Calculated properties

formula & symmetry & theory & result \\
\hline
Tl$_{2}$CeMgSe$_{4}$ & #10 & r2SCAN+rVV10 shifted to the HSE06 gap & real part of the refractive index at 589 nm with the electric field 49° off the a axis 3.31; refractive index along the b axis at 589 nm 3.40; 589 nm refractive index for polarization 31° off the c-axis 3.78 \\
Sc3TiO6 & P-1 & r2SCAN+U shifted to the HSE06 gap & 589 nm refractive index for polarization 17° off the c-axis 2.11; real part of the refractive index at 589 nm with the electric field 3° off the a axis 2.12; index of refraction at 19° to the b-axis for a wavelength of 589 nm 2.16 \\
indium formate & #173 & r2SCAN+rVV10 shifted to the HSE06 gap & n(E ⊥ c) at 589 nm 1.61; refractive index along the c axis at 589 nm 1.57 \\
Na2Sc2RhO6 & C2/m & r2SCAN shifted to the HSE06 gap & 589 nm refractive index for polarization 36° off the c-axis 1.90; real part of the refractive index at 589 nm with the electric field 54° off the a axis 2.05; refractive index along the b axis at 589 nm 3.57 \\
Y6MnSn2S14 & P3 & r2SCAN shifted to the HSE06 gap & n(E ⊥ c) at 589 nm 2.66; refractive index along the c axis at 589 nm 2.76 \\
CuMgF$_{5}$ & #14 & r2SCAN shifted to the HSE06 gap & refractive index at 589 nm nearly parallel to a* 1.67; refractive index along the b axis at 589 nm 1.70; 589 nm refractive index for polarization 3° off the c-axis 1.75 \\
Ba$_{3}$SrBi$_{2}$S & #71 & r2SCAN shifted to the HSE06 gap + spin-orbit coupling & refractive index along the a axis at 589 nm 3.20; refractive index along the b axis at 589 nm 3.28; refractive index along the c axis at 589 nm 3.46 \\
K$_{3}$PmSm$_{2}$Se$_{6}$ & #12 & r2SCAN+rVV10 shifted to the HSE06 gap & index of refraction at 589 nm for light polarized perpendicular to the ab-plane 2.32; refractive index along the b axis at 589 nm 2.51; refractive index along the a axis at 589 nm 2.51 \\
C$_{14}$H$_{14}$O$_{3}$ & #2 & r2SCAN+rVV10 shifted to the HSE06 gap & real part of the refractive index at 589 nm with the electric field 20° off the a axis 1.58; index of refraction at 15° to the b-axis for a wavelength of 589 nm 2.02; 589 nm refractive index for polarization 39° off the c-axis 2.47 \\
FrAuSiS$_{3}$ & #12 & r2SCAN+rVV10 shifted to the HSE06 gap & real part of the refractive index at 589 nm with the electric field 3° off the a axis 2.09; refractive index along the b axis at 589 nm 2.20; refractive index at 589 nm nearly normal to the ab plane 2.35 \\
ordered Ba$_{0.5}$Ca$_{0.5}$As & #187 & r2SCAN+rVV10 shifted to the HSE06 gap & n(E ⊥ c) at 589 nm 2.76; refractive index along the c axis at 589 nm 4.40 \\
Fe$_{3}$Br$_{8}$ & #12 & r2SCAN+U+rVV10 shifted to the HSE06 gap & refractive index along the b axis at 589 nm 2.05; 589 nm refractive index for polarization 3° off the c-axis 2.25; refractive index at 589 nm nearly parallel to a* 2.33 \\
Ce(CN$_{2}$)F & #63 & r2SCAN shifted to the HSE06 gap & refractive index along the a axis at 589 nm 1.81; refractive index along the b axis at 589 nm 2.17; refractive index along the c axis at 589 nm 1.88 \\
CuInZrS3 & Cmcm & r2SCAN shifted to the HSE06 gap & refractive index along the a axis at 589 nm 3.78; refractive index along the b axis at 589 nm 3.28; refractive index along the c axis at 589 nm 3.93 \\
Li2DyNpO6 & R-3 & r2SCAN shifted to the HSE06 gap & n(E ⊥ c) at 589 nm 2.17; refractive index along the c axis at 589 nm 2.13 \\
RbFe3(CO3)4 & C2 & r2SCAN+U shifted to the HSE06 gap & 589 nm refractive index for polarization 53° off the c-axis 1.68; 589 nm refractive index for polarization 41° off the c-axis 1.89; index of refraction at 24° to the b-axis for a wavelength of 589 nm 1.93 \\
Na$_{2}$BaNpBr$_{8}$ & #10 & r2SCAN+rVV10 shifted to the HSE06 gap & refractive index along the b axis at 589 nm 1.88; 589 nm refractive index for polarization 38° off the c-axis 1.88; real part of the refractive index at 589 nm with the electric field 39° off the a axis 1.91 \\
scheelite-type samarium vanadate & - & r2SCAN shifted to the HSE06 gap & n(E ⊥ c) at 589 nm 2.24; refractive index along the c axis at 589 nm 2.13 \\
NaTlAl$_{2}$Cl$_{8}$ & #148 & r2SCAN+rVV10 shifted to the HSE06 gap & n(E ⊥ c) at 589 nm 1.75; refractive index along the c axis at 589 nm 1.74 \\
CsCr3O8 & Pnma & r2SCAN+U shifted to the HSE06 gap & refractive index along the a axis at 589 nm 2.20; refractive index along the b axis at 589 nm 2.29; refractive index along the c axis at 589 nm 2.22 \\
In$_{2}$SnTe$_{4}$ & #82 & r2SCAN+rVV10 shifted to the HSE06 gap & n(E ⊥ c) at 589 nm 3.37; refractive index along the c axis at 589 nm 3.10 \\
Sr4Bi6Se13 & P21/m & r2SCAN+rVV10 shifted to the HSE06 gap & refractive index along the c axis at 589 nm 3.83; refractive index along a* (λ = 589 nm) 4.60; refractive index along the b axis at 589 nm 5.18 \\
KNa3Cu2P2 & Pm & r2SCAN shifted to the HSE06 gap & real part of the refractive index at 589 nm with the electric field 36° off the a axis 2.67; 589 nm refractive index for polarization 50° off the c-axis 3.16; refractive index along the b axis at 589 nm 5.11 \\
NaPdPS$_{4}$ & #140 & r2SCAN shifted to the HSE06 gap & n(E ⊥ c) at 589 nm 2.17; refractive index along the c axis at 589 nm 2.89 \\